Calculated properties

cubic BAs in F-43m, interstitial Ta, charge +1, no free-carrier scattering, 1e20 defects/cm³
functional: PBEsol (partly with r2SCAN force constants) + T-matrix and Boltzmann transport
remark: the same calculation in r2SCAN missed its lab check on dopants that give free carriers; from a small supercell, whose images affect the defect strongly
average inverse phonon lifetime due to defects at 1.5 THz: 7.2 ns⁻¹
average inverse phonon lifetime due to defects at 2 THz: 37 ns⁻¹
average inverse phonon lifetime due to defects at 3 THz: 280 ns⁻¹
average inverse phonon lifetime due to defects at 4 THz: 180 ns⁻¹
average inverse phonon lifetime due to defects at 6 THz: 140 ns⁻¹
average inverse phonon lifetime due to defects at 8 THz: 100 ns⁻¹

beta-gallium oxide in C2/m, No. 12, Ga vacancy, Ga tetrahedral site, q = -3, defect density 1e20 cm⁻³, without phonon–carrier scattering
functional: r2SCAN + T-matrix and Boltzmann transport
remark: this method missed its lab check on dopants that give free carriers; the defect's scattering is probably a little low; the change in the bonds probably reaches beyond the atoms calculated; the longest shear waves are probably too slow; a lower structure may have been missed; this charge state may not be the stable one
average inverse phonon lifetime due to defects at 1 THz: 1.6 ns⁻¹

4H-silicon carbide, Nb_C center, 4H polytype, C k site, charge state +1, Nb relaxed off-site, free-carrier scattering neglected, defect concentration 1×10²⁰ cm⁻³
functional: PBEsol (partly with r2SCAN force constants) + T-matrix and Boltzmann transport
remark: the same calculation in r2SCAN missed its lab check on dopants that give free carriers; the defect's scattering is probably a little low; from a small supercell, whose images affect the defect strongly
average inverse phonon lifetime due to defects at 2 THz: 1.4 ns⁻¹
average inverse phonon lifetime due to defects at 3 THz: 16 ns⁻¹
average inverse phonon lifetime due to defects at 4 THz: 250 ns⁻¹
average inverse phonon lifetime due to defects at 6 THz: 250 ns⁻¹
average inverse phonon lifetime due to defects at 8 THz: 210 ns⁻¹
average inverse phonon lifetime due to defects at 12 THz: 220 ns⁻¹

wurtzite aluminum nitride in P6_3mc, No. 186, N vacancy, +1 charge state, 1 × 10²⁰ defects per cm³, excluding phonon scattering by free carriers
functional: HSE06 (partly with r2SCAN force constants) + T-matrix and Boltzmann transport
remark: the same calculation in r2SCAN missed its lab check on dopants that give free carriers; the defect's scattering is probably a little low; a lower structure may have been missed; this charge state may not be the stable one
average inverse phonon lifetime due to defects at 2 THz: 0.36 ns⁻¹
average inverse phonon lifetime due to defects at 3 THz: 2.1 ns⁻¹
average inverse phonon lifetime due to defects at 4 THz: 11 ns⁻¹
average inverse phonon lifetime due to defects at 6 THz: 120 ns⁻¹
average inverse phonon lifetime due to defects at 8 THz: 94 ns⁻¹
average inverse phonon lifetime due to defects at 12 THz: 98 ns⁻¹

α-Al2O3 in R-3c, Sr on Al's site, charge -1, Sr relaxed off the site, no free-carrier scattering, 1e20 defects/cm³
functional: r2SCAN + T-matrix and Boltzmann transport
remark: this method missed its lab check on dopants that give free carriers; the defect's scattering is probably a little low
average inverse phonon lifetime due to defects at 2 THz: 1.4 ns⁻¹
average inverse phonon lifetime due to defects at 3 THz: 17 ns⁻¹
average inverse phonon lifetime due to defects at 4 THz: 190 ns⁻¹
average inverse phonon lifetime due to defects at 6 THz: 150 ns⁻¹
average inverse phonon lifetime due to defects at 8 THz: 150 ns⁻¹
average inverse phonon lifetime due to defects at 12 THz: 220 ns⁻¹

wurtzite zinc oxide, Ga_Zn center, +1 charge state, 1 × 10²⁰ defects per cm³, excluding phonon scattering by free carriers
functional: HSE06 (partly with r2SCAN force constants) + T-matrix and Boltzmann transport
remark: the same calculation in r2SCAN missed its lab check on dopants that give free carriers; the defect's scattering is probably a little low
average inverse phonon lifetime due to defects at 1.5 THz: 0.38 ns⁻¹
average inverse phonon lifetime due to defects at 2 THz: 1.1 ns⁻¹
average inverse phonon lifetime due to defects at 3 THz: 7.5 ns⁻¹
average inverse phonon lifetime due to defects at 4 THz: 14 ns⁻¹

bixbyite In2O3 in Ia-3, interstitial Li, charge +1, no free-carrier scattering, 1e20 defects/cm³
functional: PBEsol (partly with r2SCAN force constants) + T-matrix and Boltzmann transport
remark: the same calculation in r2SCAN missed its lab check on dopants that give free carriers; the defect's scattering is probably a little low
average inverse phonon lifetime due to defects at 0.5 THz: 0.0099 ns⁻¹
average inverse phonon lifetime due to defects at 1 THz: 0.17 ns⁻¹
average inverse phonon lifetime due to defects at 1.5 THz: 1.0 ns⁻¹
average inverse phonon lifetime due to defects at 2 THz: 4.1 ns⁻¹
average inverse phonon lifetime due to defects at 3 THz: 49 ns⁻¹
average inverse phonon lifetime due to defects at 4 THz: 49 ns⁻¹

C in Fd-3m, O on C's site, charge -2, no free-carrier scattering, 1e20 defects/cm³
functional: PBEsol (partly with r2SCAN force constants) + T-matrix and Boltzmann transport
remark: the same calculation in r2SCAN missed its lab check on dopants that give free carriers; from a small supercell, whose images affect the defect strongly
average inverse phonon lifetime due to defects at 4 THz: 0.53 ns⁻¹
average inverse phonon lifetime due to defects at 6 THz: 4.0 ns⁻¹
average inverse phonon lifetime due to defects at 8 THz: 140 ns⁻¹
average inverse phonon lifetime due to defects at 12 THz: 190 ns⁻¹
average inverse phonon lifetime due to defects at 16 THz: 140 ns⁻¹
average inverse phonon lifetime due to defects at 24 THz: 120 ns⁻¹

cubic boron nitride, F_N center, charge state 0, 1×10²⁰ defects per cm³
functional: r2SCAN + T-matrix and Boltzmann transport
remark: this method missed its lab check; rough, as a distortion around the defect is nearly unstable
average inverse phonon lifetime due to defects at 3 THz: 1.9 ns⁻¹
average inverse phonon lifetime due to defects at 4 THz: 18 ns⁻¹
average inverse phonon lifetime due to defects at 6 THz: 77 ns⁻¹
average inverse phonon lifetime due to defects at 8 THz: 150 ns⁻¹
average inverse phonon lifetime due to defects at 12 THz: 82 ns⁻¹
average inverse phonon lifetime due to defects at 16 THz: 140 ns⁻¹

zinc blende boron phosphide, O_i center, charge state 0, 1×10²⁰ defects per cm³
functional: HSE06 (partly with r2SCAN force constants) + T-matrix and Boltzmann transport
remark: the same calculation in r2SCAN missed its lab check; from a small supercell, whose images affect the defect strongly
average inverse phonon lifetime due to defects at 1.5 THz: 0.017 ns⁻¹
average inverse phonon lifetime due to defects at 2 THz: 0.064 ns⁻¹
average inverse phonon lifetime due to defects at 3 THz: 0.97 ns⁻¹
average inverse phonon lifetime due to defects at 4 THz: 81 ns⁻¹
average inverse phonon lifetime due to defects at 6 THz: 64 ns⁻¹
average inverse phonon lifetime due to defects at 8 THz: 63 ns⁻¹

zinc blende indium phosphide, O_P center, -1 charge state, 1 × 10²⁰ defects per cm³, excluding phonon scattering by free carriers
functional: HSE06 (partly with r2SCAN force constants) + T-matrix and Boltzmann transport
remark: the same calculation in r2SCAN missed its lab check on dopants that give free carriers; the defect's scattering is probably a little low; from a small supercell, whose images affect the defect strongly
average inverse phonon lifetime due to defects at 0.5 THz: 0.092 ns⁻¹
average inverse phonon lifetime due to defects at 1 THz: 2.4 ns⁻¹
average inverse phonon lifetime due to defects at 1.5 THz: 49 ns⁻¹
average inverse phonon lifetime due to defects at 2 THz: 69 ns⁻¹
average inverse phonon lifetime due to defects at 3 THz: 53 ns⁻¹

B1 magnesium oxide, Hf_Mg center, +2 charge state, 1 × 10²⁰ defects per cm³, excluding phonon scattering by free carriers
functional: PBEsol (partly with r2SCAN force constants) + T-matrix and Boltzmann transport
remark: the same calculation in r2SCAN missed its lab check on dopants that give free carriers; the defect's scattering is probably a little low
average inverse phonon lifetime due to defects at 2 THz: 6.2 ns⁻¹
average inverse phonon lifetime due to defects at 3 THz: 94 ns⁻¹
average inverse phonon lifetime due to defects at 4 THz: 440 ns⁻¹
average inverse phonon lifetime due to defects at 6 THz: 99 ns⁻¹
average inverse phonon lifetime due to defects at 8 THz: 99 ns⁻¹
average inverse phonon lifetime due to defects at 12 THz: 200 ns⁻¹